DFT results

Within PBEsol, Cs4CrSe4 [I-42m] (on the lattice of Cs4CrTe4) is found to have a mean distance to the nearest neighbour of 2.910 Å and a mean distance from the Se site to its first shell of neighbours of 2.333 Å.

ZnS [R3m, #160] (constrained to the ZnSe lattice) was studied in HSE06, where its mean distance to the nearest neighbour equals 2.466 Å and its mean distance from the S site to its 4 nearest neighbours equals 2.469 Å.

Within r2SCAN, GaNiCr4C2 [P-6m2, #187] (uniaxially strained by +1.5% along [11-20], zero transverse strain) is found to have a mean distance to the nearest neighbour of 2.105 Å, a shortest distance from Ni to its first shell of neighbours of 2.540 Å and a longest distance from Ni to its first shell of neighbours of 2.867 Å.

HfNi7 [P-6m2] (+2.4% shear strain between [1-100] and [0001]) was studied in PBEsol, where its mean distance to the nearest neighbour equals 2.452 Å, its shortest distance from Ni to its first shell of neighbours equals 2.393 Å and its longest distance from Ni to its first shell of neighbours equals 2.683 Å.

In3Al3P4As2 [P3m1] (+3% biaxial strain in the (0001) plane, other dimensions held) was studied in HSE06, where its mean distance to the nearest neighbour equals 2.498 Å, its shortest distance from As to its first shell of neighbours equals 2.467 Å and its longest distance from As to its first shell of neighbours equals 2.610 Å.

HfBi2BaO6 [R3, #146] (shear strain of +2.25% between the [0001] and [1-100] directions) was studied in HSE06, where its mean distance to the nearest neighbour equals 2.173 Å, its shortest distance from Bi to its first shell of neighbours equals 2.179 Å and its longest distance from Bi to its first shell of neighbours equals 2.714 Å.

Within r2SCAN, CoW6Ta [P4/mmm, #123] (constrained to the TaW6Mo lattice) is found to have a mean distance to the nearest neighbour of 2.746 Å and a mean distance from the Co site to its 8 nearest neighbours of 2.739 Å.

Within r2SCAN, Al6CuNiAg2 [Amm2, #38] (constrained to the Ru2NiCuAl6 lattice) is found to have a mean distance to the nearest neighbour of 2.529 Å and a mean distance from the Ag site to its 14 nearest neighbours of 2.766 Å.